First-principles data

Q: What does DFT (r2SCAN) give for beta-SnB4O7?
A: The computed V(dE_g/dV) is -0.11 eV, the band gap pressure coefficient is 0.8 meV per GPa and the computed volume deformation potential of the minimum direct band gap is -1.31 eV.

Task: estimate the DFT (r2SCAN) result for ScAl3N4 (Cm).
Answer: computed V(dE_g/dV) -5.29 eV, band gap pressure coefficient 28.5 meV per GPa and computed volume deformation potential of the minimum direct band gap -6.04 eV